DFT results

Calculations on WRh7(1 1 1) [No. 225] with the study of adsorption in BEEF-vdW (on RPBE's structures) yield a BEEF-vdW ensemble uncertainty in the H adsorption energy of 0.07 eV, a BEEF-vdW ensemble standard deviation of the CO adsorption energy of 0.21 eV and a BEEF-vdW ensemble spread of the difference between the H* and CO* binding energies of 0.19 eV. With the study of adsorption in BEEF-vdW (on RPBE's structures), we obtain for Ti3NbB4(0 0 1) [No. 38] a BEEF-vdW ensemble uncertainty in the H adsorption energy of 0.08 eV. Calculations on Ir3AuSn4(1 0 0) [No. 14] (slab: large) with the study of adsorption in BEEF-vdW (on RPBE's structures) yield a BEEF-vdW ensemble uncertainty in the H adsorption energy of 0.09 eV, a BEEF-vdW ensemble uncertainty in the S adsorption energy of 0.11 eV and a BEEF-vdW error estimate for the adsorption energy of hydrogen relative to that of sulfur of 0.12 eV. Calculations on C54 titanium digermanide(3 1 1) (slab: large) with the study of adsorption in BEEF-vdW (on RPBE's structures) yield a BEEF-vdW ensemble uncertainty in the H adsorption energy of 0.05 eV, a BEEF-vdW ensemble uncertainty in the N adsorption energy of 0.23 eV and a BEEF-vdW error estimate for the adsorption energy of hydrogen relative to that of nitrogen of 0.23 eV. Calculations on the (110) surface of B2 RuAl [Pm-3m] with the study of adsorption in BEEF-vdW (on RPBE's structures) yield a BEEF-vdW ensemble uncertainty in the H adsorption energy of 0.07 eV. With the study of adsorption in BEEF-vdW (on RPBE's structures), we obtain for TiAl2Si(1 1 2) [No. 139] (slab: large) a BEEF-vdW ensemble uncertainty in the H adsorption energy of 0.08 eV, a BEEF-vdW ensemble uncertainty in the N adsorption energy of 0.32 eV and a BEEF-vdW error estimate for the adsorption energy of hydrogen relative to that of nitrogen of 0.25 eV. With the study of adsorption in BEEF-vdW (on RPBE's structures), we obtain for Hf3Sn2N2(0001) [No. 166] (slab: large) a BEEF-vdW ensemble uncertainty in the H adsorption energy of 0.08 eV. With the study of adsorption in BEEF-vdW (on RPBE's structures), we obtain for ScAu2In(1 1 2) [No. 63] (slab: large) a BEEF-vdW ensemble uncertainty in the H adsorption energy of 0.06 eV, a BEEF-vdW ensemble uncertainty in the S adsorption energy of 0.14 eV and a BEEF-vdW error estimate for the adsorption energy of hydrogen relative to that of sulfur of 0.15 eV. With the study of adsorption in BEEF-vdW (on RPBE's structures), we obtain for BiPtTe(0001) [No. 156] a BEEF-vdW ensemble uncertainty in the H adsorption energy of 0.13 eV, a BEEF-vdW ensemble standard deviation of the CO adsorption energy of 0.08 eV and a BEEF-vdW ensemble spread of the difference between the H* and CO* binding energies of 0.14 eV. With the study of adsorption in BEEF-vdW (on RPBE's structures), we obtain for the (001) surface of IrPd14Ge5Te6 [Cm] (slab: large) a BEEF-vdW ensemble uncertainty in the H adsorption energy of 0.09 eV, a BEEF-vdW ensemble uncertainty in the S adsorption energy of 0.17 eV and a BEEF-vdW error estimate for the adsorption energy of hydrogen relative to that of sulfur of 0.21 eV. With the study of adsorption in BEEF-vdW (on RPBE's structures), we obtain for HfZr4N4(0 0 1) [No. 87] a BEEF-vdW ensemble uncertainty in the H adsorption energy of 0.13 eV, a BEEF-vdW ensemble standard deviation of the OH adsorption energy of 0.29 eV and a BEEF-vdW ensemble spread of the difference between the H* and OH* binding energies of 0.19 eV. Calculations on PtSi2(0 1 1) [No. 58] (slab: large) with the study of adsorption in BEEF-vdW (on RPBE's structures) yield a BEEF-vdW ensemble uncertainty in the H adsorption energy of 0.15 eV, a BEEF-vdW ensemble standard deviation of the CO adsorption energy of 0.12 eV and a BEEF-vdW ensemble spread of the difference between the H* and CO* binding energies of 0.17 eV. Calculations on NaCu4Cd2Ga5(1 0 0) [No. 127] (slab: large) with the study of adsorption in BEEF-vdW (on RPBE's structures) yield a BEEF-vdW ensemble uncertainty in the H adsorption energy of 0.07 eV. Calculations on the (1 0 0) face of NiP (nickel monophosphide) [No. 61] (slab: large) with the study of adsorption in BEEF-vdW (on RPBE's structures) yield a BEEF-vdW ensemble uncertainty in the H adsorption energy of 0.07 eV, a BEEF-vdW ensemble uncertainty in the S adsorption energy of 0.38 eV and a BEEF-vdW error estimate for the adsorption energy of hydrogen relative to that of sulfur of 0.35 eV. With the study of adsorption in BEEF-vdW (on RPBE's structures), we obtain for the (100) surface of Cu2NiGe [Pmmn] (slab: large) a BEEF-vdW ensemble uncertainty in the H adsorption energy of 0.09 eV, a BEEF-vdW ensemble uncertainty in the S adsorption energy of 0.15 eV and a BEEF-vdW error estimate for the adsorption energy of hydrogen relative to that of sulfur of 0.10 eV. Calculations on YAg4SnSb2Te8(0 0 1) [No. 12] (slab: large) with the study of adsorption in BEEF-vdW (on RPBE's structures) yield a BEEF-vdW ensemble uncertainty in the H adsorption energy of 0.16 eV, a BEEF-vdW ensemble standard deviation of the CO adsorption energy of 0.15 eV and a BEEF-vdW ensemble spread of the difference between the H* and CO* binding energies of 0.16 eV. With the study of adsorption in BEEF-vdW (on RPBE's structures), we obtain for Pd6Sn2B(1 1 1) [No. 225] (slab: large) a BEEF-vdW ensemble uncertainty in the H adsorption energy of 0.14 eV, a BEEF-vdW ensemble uncertainty in the S adsorption energy of 0.27 eV and a BEEF-vdW error estimate for the adsorption energy of hydrogen relative to that of sulfur of 0.16 eV. With the study of adsorption in BEEF-vdW (on RPBE's structures), we obtain for IrPd21Ge8Te6(0 0 1) [No. 8] (slab: large) a BEEF-vdW ensemble uncertainty in the H adsorption energy of 0.09 eV, a BEEF-vdW ensemble uncertainty in the S adsorption energy of 0.23 eV and a BEEF-vdW error estimate for the adsorption energy of hydrogen relative to that of sulfur of 0.19 eV. With the study of adsorption in BEEF-vdW (on RPBE's structures), we obtain for YInAs(0 0 1) [No. 129] (slab: large) a BEEF-vdW ensemble uncertainty in the H adsorption energy of 0.26 eV, a BEEF-vdW ensemble standard deviation of the CO adsorption energy of 0.14 eV and a BEEF-vdW ensemble spread of the difference between the H* and CO* binding energies of 0.35 eV. With the study of adsorption in BEEF-vdW (on RPBE's structures), we obtain for TiNbSi4(3 1 1) [No. 22] (slab: large) a BEEF-vdW ensemble uncertainty in the H adsorption energy of 0.05 eV. With the study of adsorption in BEEF-vdW (on RPBE's structures), we obtain for the (1 0 1) face of Ni2B (dinickel boride) [No. 140] a BEEF-vdW ensemble uncertainty in the H adsorption energy of 0.06 eV. Calculations on Ti2TaAu2C2(0001) [No. 166] (slab: large) with the study of adsorption in BEEF-vdW (on RPBE's structures) yield a BEEF-vdW ensemble uncertainty in the H adsorption energy of 0.15 eV, a BEEF-vdW ensemble standard deviation of the OH adsorption energy of 0.23 eV and a BEEF-vdW ensemble spread of the difference between the H* and OH* binding energies of 0.19 eV. With the study of adsorption in BEEF-vdW (on RPBE's structures), we obtain for Y2ZrRu2Ag2(0 0 1) [No. 139] (slab: large) a BEEF-vdW ensemble uncertainty in the H adsorption energy of 0.11 eV, a BEEF-vdW ensemble standard deviation of the CO adsorption energy of 0.06 eV and a BEEF-vdW ensemble spread of the difference between the H* and CO* binding energies of 0.11 eV. Calculations on BaPtSb(1 1 0) [No. 198] (slab: large) with the study of adsorption in BEEF-vdW (on RPBE's structures) yield a BEEF-vdW ensemble uncertainty in the H adsorption energy of 0.10 eV, a BEEF-vdW ensemble standard deviation of the CO adsorption energy of 0.17 eV and a BEEF-vdW ensemble spread of the difference between the H* and CO* binding energies of 0.11 eV. Calculations on Hf3PdSb7(1 0 0) [No. 62] with the study of adsorption in BEEF-vdW (on RPBE's structures) yield a BEEF-vdW ensemble uncertainty in the H adsorption energy of 0.08 eV, a BEEF-vdW ensemble uncertainty in the N adsorption energy of 0.39 eV and a BEEF-vdW error estimate for the adsorption energy of hydrogen relative to that of nitrogen of 0.33 eV. With the study of adsorption in BEEF-vdW (on RPBE's structures), we obtain for Cs6RhPd23Te12(0 0 1) [No. 8] a BEEF-vdW ensemble uncertainty in the H adsorption energy of 0.13 eV. Calculations on Pd2B(1 1 0) [No. 60] with the study of adsorption in BEEF-vdW (on RPBE's structures) yield a BEEF-vdW ensemble uncertainty in the H adsorption energy of 0.06 eV, a BEEF-vdW ensemble uncertainty in the S adsorption energy of 0.12 eV and a BEEF-vdW error estimate for the adsorption energy of hydrogen relative to that of sulfur of 0.09 eV. Calculations on Zr28Ti8In9Pb4C20Bi7Te(0 0 1) [No. 8] (slab: large) with the study of adsorption in BEEF-vdW (on RPBE's structures) yield a BEEF-vdW ensemble uncertainty in the H adsorption energy of 0.08 eV, a BEEF-vdW ensemble standard deviation of the OH adsorption energy of 0.17 eV and a BEEF-vdW ensemble spread of the difference between the H* and OH* binding energies of 0.11 eV. With the study of adsorption in BEEF-vdW (on RPBE's structures), we obtain for YPt5As(0 0 1) [No. 123] a BEEF-vdW ensemble uncertainty in the H adsorption energy of 0.11 eV, a BEEF-vdW ensemble uncertainty in the O adsorption energy of 0.10 eV and a BEEF-vdW error estimate for the adsorption energy of hydrogen relative to that of oxygen of 0.10 eV. Calculations on Ag4ScSn3Te8(01-117) [No. 166] with the study of adsorption in BEEF-vdW (on RPBE's structures) yield a BEEF-vdW ensemble uncertainty in the H adsorption energy of 0.09 eV, a BEEF-vdW ensemble standard deviation of the CO adsorption energy of 0.17 eV and a BEEF-vdW ensemble spread of the difference between the H* and CO* binding energies of 0.20 eV. Calculations on Ni3InAs(1 0 0) [No. 57] with the study of adsorption in BEEF-vdW (on RPBE's structures) yield a BEEF-vdW ensemble uncertainty in the H adsorption energy of 0.08 eV, a BEEF-vdW ensemble standard deviation of the CO adsorption energy of 0.31 eV and a BEEF-vdW ensemble spread of the difference between the H* and CO* binding energies of 0.29 eV. With the study of adsorption in BEEF-vdW (on RPBE's structures), we obtain for LiFeVO4(0 1 0) [No. 62] a BEEF-vdW ensemble uncertainty in the H adsorption energy of 0.12 eV.